DFT results

Calculations on the reaction Ga(acac)2* + F* → Ga vacancy + GaF(acac)2(g) at a top Ga atom (originally bonded to 6 F) on hexacoordinate site on the (01-12) face of GaF3 (simulation cell with a 2.01 nm² cross-section parallel to the surface) with ωB97M-V//r²SCAN+rVV10 (remark: not checked against measurements; a state may be metastable) yield an E_des of the etch product of 5.10 eV.
Calculations on the reaction La(NH2)3* → La vacancy + La(NH2)3(g) at a top La atom (originally bonded to 8 Cl) on LaCl3 surface with (10-10) orientation (simulation cell with a 1.96 nm² cross-section parallel to the surface) with RPBE//r²SCAN+rVV10 (remark: not checked against measurements; a state may be metastable) yield an E_des of the etch product of 2.58 eV.